{"compound": "Sc2PdAg", "space_group": "Immm", "method": "LDA", "density of states N(E) averaged over approximately EF ± 0.4 eV [states/eV per atom]": 0.868}
{"compound": "Mg6Ti2NbPb3", "space_group": "C2/m", "method": "LDA", "density of states N(E) averaged over approximately EF ± 0.4 eV [states/eV per atom]": 0.701, "mixing energy relative to Mg2TiPb and Mg2NbPb in the P4/mmm structure [meV atom⁻¹]": -2.151}
{"compound": "Ir4PdAuZn6", "space_group": "I4/mmm", "method": "r2SCAN+D3(BJ)-ATM+SOC", "density of states N(E) averaged over approximately EF ± 0.4 eV [states/eV per atom]": 0.451}
{"compound": "HfZr2N3", "space_group": "P-6m2", "method": "GGA-PBEsol", "density of states N(E) averaged over approximately EF ± 0.4 eV [states/eV per atom]": 0.259, "shear modulus (VRH average) [GPa]": 161.9, "E_Hill [GPa]": 404.5, "C11 [GPa]": 516.2, "C12 [GPa]": 149.8, "C13 [GPa]": 134.9}
{"compound": "TiSn2", "space_group": "I4/mcm", "method": "r²SCAN", "density of states N(E) averaged over approximately EF ± 0.4 eV [states/eV per atom]": 0.553, "highest zone-center phonon frequency of the computed cell [cm-1]": 284.1}
{"compound": "Sn7Ge6PbSi2", "space_group": "Pm", "method": "GGA-PBEsol", "density of states N(E) averaged over approximately EF ± 0.4 eV [states/eV per atom]": 0.119, "mixing energy relative to Sn7Ge6Si3 and Sn7Ge6Pb3 in the Pm structure [meV atom⁻¹]": 16.10}
{"compound": "TaNbV3Al", "space_group": "R3m", "method": "optB88-vdW", "density of states N(E) averaged over approximately EF ± 0.4 eV [states/eV per atom]": 1.086}
{"compound": "Ta2Co", "space_group": "I4/mcm", "method": "HSEsol", "density of states N(E) averaged over approximately EF ± 0.4 eV [states/eV per atom]": 0.631}
{"compound": "SnPbGeCSi8", "space_group": "P1", "method": "TM", "density of states N(E) averaged over approximately EF ± 0.4 eV [states/eV per atom]": 0.123}
{"compound": "HfPtZn", "space_group": "P2_1/m", "method": "TM", "density of states N(E) averaged over approximately EF ± 0.4 eV [states/eV per atom]": 0.428}
{"compound": "Ta2Ru6Al3Zn", "space_group": "I4mm", "method": "GGA-PBEsol", "density of states N(E) averaged over approximately EF ± 0.4 eV [states/eV per atom]": 0.536, "shear modulus (VRH average) [GPa]": 116.4, "E_Hill [GPa]": 299.6, "highest zone-center phonon frequency of the computed cell [cm-1]": 364.6, "isotropic Poisson ratio (VRH)": 0.287, "longitudinal sound velocity vl (polycrystalline) [km s⁻¹]": 5.954}
{"compound": "Hf2SSeTe2", "space_group": "P3m1", "method": "LDA", "density of states N(E) averaged over approximately EF ± 0.4 eV [states/eV per atom]": 0.259}
{"compound": "Ti2NbPd", "space_group": "Cmmm", "method": "r²SCAN", "density of states N(E) averaged over approximately EF ± 0.4 eV [states/eV per atom]": 0.943}
{"compound": "Lu4NbV3Si4", "space_group": "I-42m", "method": "BEEF-vdW", "density of states N(E) averaged over approximately EF ± 0.4 eV [states/eV per atom]": 0.718, "spin polarization near EF [%]": 5.31}
{"compound": "Hf3ScTa4Ga4", "space_group": "I4mm", "method": "WC", "density of states N(E) averaged over approximately EF ± 0.4 eV [states/eV per atom]": 0.775}
{"compound": "SrCa2Ni3Si6", "space_group": "C2/m", "method": "r2SCAN+rVV10", "density of states N(E) averaged over approximately EF ± 0.4 eV [states/eV per atom]": 0.320, "mixing energy relative to SrNiSi2 and CaNiSi2 in the R-3m structure [meV atom⁻¹]": 5.558}
{"compound": "CoPtNi2", "space_group": "F222", "method": "optB86b-vdW", "density of states N(E) averaged over approximately EF ± 0.4 eV [states/eV per atom]": 1.361, "spin polarization near EF [%]": -51.42, "maximum local spin moment [μB]": 1.764}
{"compound": "CuGa5O8", "space_group": "F-43m", "method": "GGA-PBEsol", "density of states N(E) averaged over approximately EF ± 0.4 eV [states/eV per atom]": 0.448, "spin polarization near EF [%]": -13.79, "shear modulus (VRH average) [GPa]": 64.38, "E_Hill [GPa]": 172.5, "C11 [GPa]": 245.0, "C12 [GPa]": 145.9}
{"compound": "Ta3Au2", "space_group": "I4/mmm", "method": "SOGGA", "density of states N(E) averaged over approximately EF ± 0.4 eV [states/eV per atom]": 0.585}
{"compound": "TaNbPt2Pd8", "space_group": "C2/m", "method": "rev-vdW-DF2", "density of states N(E) averaged over approximately EF ± 0.4 eV [states/eV per atom]": 0.667}
{"compound": "Y4In3GaSe2", "space_group": "Pm", "method": "MS1", "density of states N(E) averaged over approximately EF ± 0.4 eV [states/eV per atom]": 0.233}
{"compound": "Ti7MnGe4", "space_group": "C2/m", "method": "HSE", "density of states N(E) averaged over approximately EF ± 0.4 eV [states/eV per atom]": 0.522}
{"compound": "ScTiP", "space_group": "P4/nmm", "method": "HSE", "density of states N(E) averaged over approximately EF ± 0.4 eV [states/eV per atom]": 0.569}
{"compound": "MoGeO2", "space_group": "C2/m", "system": "on the lattice of MoSnO2", "method": "HSE", "density of states N(E) averaged over approximately EF ± 0.4 eV [states/eV per atom]": 0.314, "maximum local spin moment [μB]": 1.793}